amorphous In-Ga-Zn oxide (In:Ga:Zn = 3:2:1), O atom (bonded to 1 In, 2 Ga and 1 Zn; 2.80 Å from the defect) at an O vacancy holding one H (charge -1; as H on metal; the missing O was bonded to 2 In, 1 Ga and 1 Zn; nearest metals Ga at 2.1 Å, In at 2.1 Å, Zn at 2.4 Å, In at 2.5 Å and In at 3.6 Å); HSE06 on r2SCAN geometries (remark: such values missed their lab check; a learned potential made the glass; metals trap two of the electrons, and in HSE06 such forms are almost never as stable as charge +1; includes a lasting rearrangement of the glass); C_Q (e²qQ/h) of ¹⁷O 3.36 MHz
amorphous phase of In-Ga-Zn-O with 4:1:1 cation stoichiometry, O atom (bonded to 3 In; 3.03 Å from the defect) at interstitial H (charge +1; as a hydroxyl; nearest metals Ga at 2.4 Å, In at 2.7 Å, In at 2.7 Å, Ga at 2.9 Å and Ga at 3.1 Å); r²SCAN (remark: such values missed their lab check; a learned potential made the glass); C_Q (e²qQ/h) of ¹⁷O 4.74 MHz; quadrupolar asymmetry parameter η_Q 0.52
amorphous In-Ga-Zn oxide (In:Ga:Zn = 2:1:1), O atom (bonded to 3 In and 1 Zn; 2.39 Å from the defect) at an O vacancy holding two H (charge 0; as two H on metals; the missing O was bonded to 4 In; nearest metals In at 1.9 Å, In at 2.4 Å, In at 2.6 Å, In at 3.5 Å and In at 3.6 Å); r²SCAN (remark: such values missed their lab check; a learned potential made the glass; includes a lasting rearrangement of the glass); C_Q (e²qQ/h) of ¹⁷O -0.98 MHz; quadrupolar asymmetry parameter η_Q 0.68
amorphous phase of In-Ga-Zn-O with 2:1:3 cation stoichiometry, O atom (bonded to 4 Zn; 3.08 Å from the defect) at an O vacancy (charge +2; the missing O was bonded to 2 In, 1 Ga and 1 Zn; nearest metals In at 2.4 Å, In at 2.5 Å, Zn at 2.6 Å, Ga at 2.8 Å and Zn at 2.9 Å); LAK on r2SCAN geometries (remark: such values missed their lab check; a learned potential made the glass); C_Q (e²qQ/h) of ¹⁷O 2.29 MHz
amorphous phase of In-Ga-Zn-O with 5:1:6 cation stoichiometry, O atom (bonded to 1 In and 3 Zn at 1.96 to 2.15 Å), defect-free, quenched sample 1; r2SCAN with semicore states (remark: such values missed their lab check; a learned potential made the glass); C_Q (e²qQ/h) of ¹⁷O 3.26 MHz
amorphous InGaZnO4 of low density (4.75 g/cm³), O atom (bonded to 3 In; 3.36 Å from the defect) at an O vacancy holding two H (charge +2; as one H on metal and a hydroxyl; the missing O was bonded to 1 In and 3 Zn; nearest metals Zn at 1.9 Å, In at 1.9 Å, Zn at 2.0 Å, Zn at 3.1 Å and Zn at 3.2 Å); HSE06 on r2SCAN geometries (remark: such values missed their lab check; a learned potential made the glass); C_Q (e²qQ/h) of ¹⁷O 5.95 MHz
amorphous phase of In-Ga-Zn-O with 4:2:3 cation stoichiometry, O atom (bonded to 2 In, 1 Ga and 2 Zn at 1.96 to 2.50 Å), defect-free, quenched sample 6; LAK on r2SCAN geometries (remark: such values missed their lab check; a learned potential made the glass); C_Q (e²qQ/h) of ¹⁷O -2.40 MHz
non-crystalline Ga-Zn oxide of metal composition Ga:Zn = 1:5, O atom (bonded to 1 Ga and 3 Zn; 3.38 Å from the defect) at an O vacancy (charge +2; the missing O was bonded to 1 Ga and 2 Zn; nearest metals Zn at 2.3 Å, Zn at 2.6 Å, Zn at 2.7 Å, Zn at 2.7 Å and Ga at 3.1 Å); r²SCAN (remark: such values missed their lab check; a learned potential made the glass; includes a lasting rearrangement of the glass); C_Q (e²qQ/h) of ¹⁷O -3.31 MHz; quadrupolar asymmetry parameter η_Q 0.25
amorphous Ga2O3, O atom (bonded to 3 Ga; 2.77 Å from the defect) (the higher in coupling of 2 such) at an O vacancy holding one H (charge +1; as H on metal; the missing O was bonded to 4 Ga; nearest metals Ga at 1.8 Å, Ga at 2.1 Å, Ga at 2.2 Å, Ga at 2.3 Å and Ga at 3.4 Å); HSE06 on r2SCAN geometries (remark: such values missed their lab check; a learned potential made the glass); C_Q (e²qQ/h) of ¹⁷O 5.63 MHz
non-crystalline In-Zn oxide of metal composition In:Zn = 1:2, O atom (bonded to 2 In and 2 Zn; 2.98 Å from the defect) at interstitial H (charge +1; as a hydroxyl; nearest metals Zn at 2.4 Å, Zn at 2.6 Å, Zn at 2.6 Å, In at 2.7 Å and In at 2.8 Å); r²SCAN (remark: such values missed their lab check; a learned potential made the glass); C_Q (e²qQ/h) of ¹⁷O 3.48 MHz; quadrupolar asymmetry parameter η_Q 0.71
amorphous phase of In-Ga-Zn-O with 1:3:2 cation stoichiometry, O atom (bonded to 1 Ga and 2 Zn; 2.78 Å from the defect) at an O vacancy holding one H (charge +1; as H on metal; the missing O was bonded to 3 Ga; nearest metals Ga at 1.7 Å, Ga at 2.0 Å, Ga at 2.2 Å, Ga at 3.5 Å and Ga at 3.5 Å); LAK on r2SCAN geometries (remark: such values missed their lab check; a learned potential made the glass); C_Q (e²qQ/h) of ¹⁷O 5.38 MHz
amorphous In-Zn oxide (In:Zn = 5:1), O atom (bonded to 1 In and 2 Zn; 3.73 Å from the defect) at an O vacancy (charge +2; the missing O was bonded to 1 In and 2 Zn; nearest metals In at 2.4 Å, Zn at 2.4 Å, Zn at 2.7 Å, In at 3.6 Å and In at 3.7 Å); HSE06 on r2SCAN geometries (remark: such values missed their lab check; a learned potential made the glass); C_Q (e²qQ/h) of ¹⁷O 5.36 MHz
amorphous Ga-Zn oxide (Ga:Zn = 1:1), O atom (bonded to 2 Ga and 1 Zn at 1.87 to 1.89 Å), defect-free, quenched sample 2; r²SCAN (remark: such values missed their lab check; a learned potential made the glass); C_Q (e²qQ/h) of ¹⁷O 4.93 MHz; quadrupolar asymmetry parameter η_Q 0.10
amorphous In-Ga-Zn oxide (In:Ga:Zn = 1:4:1), O atom (bonded to 3 Ga; 2.30 Å from the defect) at an O vacancy holding one H (charge -1; as H on metal; the missing O was bonded to 1 In and 2 Ga; nearest metals Ga at 1.5 Å, In at 1.6 Å, Ga at 2.3 Å, Ga at 3.3 Å and Zn at 3.6 Å); HSE06 on r2SCAN geometries (remark: such values missed their lab check; a learned potential made the glass; metals trap two of the electrons, and in HSE06 such forms are almost never as stable as charge +1); C_Q (e²qQ/h) of ¹⁷O 7.35 MHz
non-crystalline In-Zn oxide of metal composition In:Zn = 1:1, O atom (bonded to 1 In and 4 Zn; to 1 In and 3 Zn without the defect; 2.86 Å from the defect) at an O vacancy holding one H (charge +1; as H on metal; the missing O was bonded to 1 In and 3 Zn; nearest metals Zn at 1.9 Å, In at 1.9 Å, Zn at 2.1 Å, Zn at 2.6 Å and Zn at 3.3 Å); LAK on r2SCAN geometries (remark: such values missed their lab check; a learned potential made the glass); C_Q (e²qQ/h) of ¹⁷O -2.28 MHz
amorphous phase of In-Ga-Zn-O with 10:1:1 cation stoichiometry, O atom (bonded to 3 In at 2.05 to 2.18 Å), defect-free, quenched sample 2; HSE06 on r2SCAN geometries (remark: such values missed their lab check; a learned potential made the glass); C_Q (e²qQ/h) of ¹⁷O 3.95 MHz
non-crystalline In-Ga oxide of metal composition In:Ga = 2:1, O atom (neighbours Ga at 1.91 Å (which has 4 O), Ga at 1.98 Å (5 O), In at 2.27 Å (6 O), In at 2.40 Å (3 O); 2.51 Å from the defect) at an O vacancy holding one H (charge -1; as H on metal; the missing O was bonded to 2 In and 1 Ga; nearest metals In at 1.4 Å, In at 1.9 Å, Ga at 2.2 Å, In at 3.4 Å and In at 3.4 Å); HSE06 on r2SCAN geometries (remark: such values missed their lab check; a learned potential made the glass; metals trap two of the electrons, and in HSE06 such forms are almost never as stable as charge +1); C_Q (e²qQ/h) of ¹⁷O -4.57 MHz; quadrupolar asymmetry parameter η_Q 0.58
amorphous phase of In-Ga-Zn-O with 2:2:1 cation stoichiometry, O atom (bonded to 2 In, 1 Ga and 1 Zn at 1.83 to 2.47 Å), defect-free, quenched sample 8; r²SCAN (remark: such values missed their lab check; a learned potential made the glass); C_Q (e²qQ/h) of ¹⁷O 4.13 MHz; quadrupolar asymmetry parameter η_Q 0.44
amorphous In2O3, O atom (bonded to 4 In at 2.05 to 2.30 Å), defect-free, quenched sample 1; HSE06 on r2SCAN geometries (remark: such values missed their lab check; a learned potential made the glass); C_Q (e²qQ/h) of ¹⁷O 2.32 MHz
amorphous phase of In-Ga-Zn-O with 5:1:3 cation stoichiometry, O atom (bonded to 4 In; 3.94 Å from the defect) at interstitial H (charge -1; as a hydroxyl; nearest metals Zn at 2.4 Å, In at 2.6 Å, In at 2.7 Å, In at 2.7 Å and In at 2.8 Å); LAK on r2SCAN geometries (remark: such values missed their lab check; a learned potential made the glass; it may ionize in a larger cell; metals trap two of the electrons, and in HSE06 such forms are almost never as stable as charge +1); C_Q (e²qQ/h) of ¹⁷O 0.52 MHz
non-crystalline In-Ga oxide of metal composition In:Ga = 1:5, O atom (bonded to 1 In and 3 Ga at 1.88 to 2.13 Å), defect-free, quenched sample 1; HSE06 on r2SCAN geometries (remark: such values missed their lab check; a learned potential made the glass); C_Q (e²qQ/h) of ¹⁷O -1.47 MHz
amorphous phase of In-Ga-Zn-O with 1:3:6 cation stoichiometry, O atom (bonded to 1 Ga and 3 Zn at 1.85 to 2.11 Å), defect-free, quenched sample 3; r2SCAN with semicore states (remark: such values missed their lab check; a learned potential made the glass; the sign means little, as η is near 1); C_Q (e²qQ/h) of ¹⁷O -3.31 MHz
non-crystalline Ga-Zn oxide of metal composition Ga:Zn = 5:1, O atom (bonded to 1 Ga and 2 Zn; to 1 Ga and 3 Zn without the defect; 1.61 Å from the defect) at interstitial H (charge +1; as a hydroxyl; nearest metals Zn at 2.4 Å, Ga at 2.6 Å, Ga at 2.6 Å, Zn at 2.8 Å and Zn at 2.8 Å); r²SCAN (remark: such values missed their lab check; a learned potential made the glass); C_Q (e²qQ/h) of ¹⁷O -3.05 MHz; quadrupolar asymmetry parameter η_Q 0.87
amorphous phase of In-Ga-Zn-O with 1:1:2 cation stoichiometry, O atom (of a hydroxyl; neighbours Zn at 1.98 Å (which has 4 O), In at 2.19 Å (5 O), In at 2.53 Å (6 O); H at 0.970 Å; 0.97 Å from the defect) at interstitial H (charge +1; as a hydroxyl; nearest metals Zn at 2.3 Å, In at 2.6 Å, In at 2.8 Å, Ga at 2.8 Å and Zn at 3.3 Å); r²SCAN (remark: such values missed their lab check; a learned potential made the glass); C_Q (e²qQ/h) of ¹⁷O -6.31 MHz; quadrupolar asymmetry parameter η_Q 0.31